DFT results

Calculations on Sr2Pd3CuGe4 [P-4m2] with r²SCAN (remark: metallic, and in good metals electrons carry most of the heat) yield an electronic part of the thermal conductivity at room temperature derived from the electrical resistivity via the W–F law of 21 W/m-K, a bulk/shear modulus ratio of 2.34, a longitudinal sound velocity of 4.26 km s⁻¹, a transverse acoustic velocity of 2.22 km s⁻¹, an average sound speed v_avg of 2.49 km s⁻¹, a Debye temperature of 275 K and an amorphous limit of the lattice thermal conductivity of 0.67 W/m-K.
Calculations on monoclinic C12H11ClN2O [P21] with r²SCAN+rVV10 yield a modulus of rigidity of 4.5 GPa, an E-modulus of 11.8 GPa, a Poisson's ratio σ of 0.32, a calculated density of 1.49 g cm⁻³, an inverse volume compressibility of 9.0 GPa and a universal anisotropy index A^U of 3.8.
With HSE, we obtain for monoclinic ScP2O7 [P21] a theoretical energy band gap of 0.36 eV.
With r²SCAN, we obtain for YNb2Al4 [I4/mmm] an E_f of -0.48 eV per atom.
Calculations on monoclinic Zr2CoAs [P21/m] with r²SCAN yield a theoretical energy band gap of 0.00 eV.
Calculations on Ca2Ir3AgGe4 [P-4m2] with r²SCAN yield an Ir–Ge nearest-neighbor distance of 2.42 Å, an Ag–Ge nearest-neighbor distance of 2.55 Å and a Ca–Ir nearest-neighbor distance of 3.25 Å.
With r²SCAN+rVV10, we obtain for monoclinic Nb5V3S20 [Cm] a V/N of 19.2 Å^3/atom.
Calculations on Sr2RuN3 [C2/c] with r²SCAN yield a per-atom electron population of the occupied Ru(4d) states of 6.1, a barycentre of the filled part of the Ru 4d band referenced to the Fermi energy of -4.73 eV, a per-atom electron population of the occupied N(2p) states of 4.3 and a barycentre of the filled part of the N 2p band referenced to the Fermi energy of -3.80 eV.
With r²SCAN, we obtain for hexagonal Zr6IrP2 [P-62m] an ωp of 3.13 eV, a root mean square (RMS) electron velocity on the Fermi surface of 2.76 ×10⁵ m/s, a product of electrical resistivity ρ and carrier mean free path λ of 14.8 ×10⁻¹⁶ Ω m², a minimum plasma frequency of 2.50 eV, a maximum plasma frequency of 4.12 eV and a resistivity × MFP along the best axis of 9.31 ×10⁻¹⁶ Ω m².
With r²SCAN+rVV10, we obtain for orthorhombic BaSeS [Cccm] a single-crystal elastic constant C11 of 66.1 GPa, a single-crystal elastic constant C12 of 28.0 GPa, a single-crystal elastic constant C13 of 34.5 GPa, a single-crystal elastic constant C22 of 96.7 GPa, a single-crystal elastic constant C23 of 13.7 GPa and a single-crystal elastic constant C33 of 86.2 GPa.
Calculations on trigonal Mn2PtSb6 [P-31m] with r²SCAN yield an ωp of 2.46 eV, a root mean square (RMS) electron velocity on the Fermi surface of 4.22 ×10⁵ m/s, a product of electrical resistivity ρ and carrier mean free path λ of 36.0 ×10⁻¹⁶ Ω m², a minimum plasma frequency of 2.34 eV, a maximum plasma frequency of 2.69 eV and a resistivity × MFP along the best axis of 31.2 ×10⁻¹⁶ Ω m².
With r²SCAN, we obtain for melilite-type Eu2P3N7 a ⟨V_Bader⟩(Eu) of 15.3 Å^3, a ⟨V_Bader⟩(P) of 3.5 Å^3 and a ⟨V_Bader⟩(N) of 14.4 Å^3.
Calculations on Cr2Ti7O17 [P-1] with r²SCAN+U yield a first-order pressure coefficient of the electronic gap of -9.1 meV/GPa, a theoretical hydrostatic deformation potential of the gap (dE_g/dlnV) of 1.89 eV, a theoretical hydrostatic deformation potential of the lowest direct gap (dE/d ln V) of 1.27 eV, a volume dependence of the magnetic moment, ∂ln m/∂ln V of 0.22 and an inverse volume compressibility of 208 GPa.
Calculations on triclinic C6H17AsN2O5 [P-1] with r²SCAN+rVV10 yield an electron effective mass of 0.90 m₀.
With r²SCAN, we obtain for cubic ordered Hf0.25Zr0.75N [Pm-3m] a Hf–N nearest-neighbor distance of 2.29 Å and a Zr–N nearest-neighbor distance of 2.29 Å.
With r²SCAN+rVV10, we obtain for monoclinic CsKZnCl4 [P21/m] a theoretical minimum direct band gap of 5.25 eV.